Calculated properties

acid-hydrolytic rupture of the Si–N linkage of Si(NH2)2(OH)-NHSiH3 (a molecular model of silicon nitride) by H3O⁺ in aqueous media, 2 extra explicit H2O, [etchant] = 1 M, associative pathway by ωB97M-V/C-PCM//B3LYP-D4 (remark: this method missed its lab check; the change with temperature is unreliable; probably overstates the barrier, as another protonated group would leave first; ωB97M-V's Si-N barriers are far below those from measured etch rates) -> log10(k_Eyring/s⁻¹) per bond at 80 °C with 1 mol/L etchant 4.1, log10(k_Eyring/s⁻¹) per bond at 160 °C with 1 mol/L etchant 5.4
GeH2(SiH3)-H + NH2O⁻ (aqueous Ge-H cleavage, SiGe cluster model), 3 extra explicit H2O, [etchant] = 1 M, associative pathway by PBE0-D3(BJ)/SMD//B3LYP-D4 (remark: this method missed its lab check; the change with temperature is unreliable; ωB97M-V's barriers for Ge and SiGe are far above those from measured etch rates) -> log10(k_Eyring/s⁻¹) per bond at 80 °C with 1 mol/L etchant -6.2
aqueous oxidation of the Si-H bond of Si-H at a corner of a ten-atom cage cut from silicon and capped with H, as on a (111) face (a cluster model of silicon) by ClO⁻, multistep oxidation in 1 M etchant with 3 extra explicit solvent waters by PBE0-D3(BJ)/SMD//B3LYP-D4 (remark: this method missed its lab check; the change with temperature is unreliable; only the oxidant's O transfer was searched, and its Cl transfer may be much faster) -> log10(k_Eyring/s⁻¹) per bond at 80 °C with 1 mol/L etchant 0.0
H3O⁺-promoted acid hydrolysis of the Si-Cl bond of the halogen-etched Si model cluster Si(SiH3)3-Cl in water, cluster-continuum, 1 added explicit waters, etchant at 1 M, direct pathway without adduct intermediate by DLPNO-CCSD(T)/CBS//B3LYP-D4 plus ωB97M-V/SMD solvation (remark: this method missed its lab check; the change with temperature is unreliable; rough, as its top isn't a saddle; with so few waters the barrier may be far off) -> log10(k_Eyring/s⁻¹) per bond at 80 °C with 1 mol/L etchant -6.6, log10(k_Eyring/s⁻¹) per bond at 160 °C with 1 mol/L etchant -4.4
the aqueous cleavage of the Si-O bond of Si(CH2OH)(OH)2-OSiH3 (a cluster model of a low-k film or a silane's monolayer) by OH⁻, 3 further explicit waters, etchant at 1 mol/L, associative path by LC-ωPBE-D3(BJ)/SMD//B3LYP-D4 (remark: this method missed its lab check; the change with temperature is unreliable) -> log10(k_Eyring/s⁻¹) per bond at 80 °C with 1 mol/L etchant 4.9
aqueous cleavage of the Si-O bond of Si(OH)3-OH by OH⁻ with N(CH3)4⁺, 1 M pre-complexed etchant, +3 explicit H2O, associative route by LC-ωPBE-D3(BJ)/SMD//B3LYP-D4 (remark: this method missed its lab check; the change with temperature is unreliable) -> log10 of the pseudo-first-order Eyring rate constant per bond in s⁻¹ at 80 °C and 1 mol/L preassociated etchant 4.9
cleavage of the Si-O bond of Si(SiH3)3-OH, a cluster model of silicon, by H₂O in aqueous solution, pure water, 3 explicit water molecules added, via the associative pathway by ωB97M-V/C-PCM//B3LYP-D4 (remark: this method missed its lab check; the change with temperature is unreliable) -> common logarithm of the transition-state theory (TST) rate per bond per second in pure water at 80 °C -4.6, common logarithm of the transition-state theory (TST) rate per bond per second in pure water at 160 °C -3.0
Ge-Si bond oxidation by HO2⁻(aq) (Ge(OSiH3)3-SiH3 cluster, model for SiGe under native oxide), multistep oxidation in 1 M etchant with 3 extra explicit solvent waters by PBE0-D3(BJ)/SMD//B3LYP-D4 (remark: this method missed its lab check; the change with temperature is unreliable; another path, with a much lower barrier, may be taken instead; ωB97M-V's barriers for Ge and SiGe are far above those from measured etch rates) -> log10(k_Eyring/s⁻¹) per bond at 80 °C with 1 mol/L etchant 4.8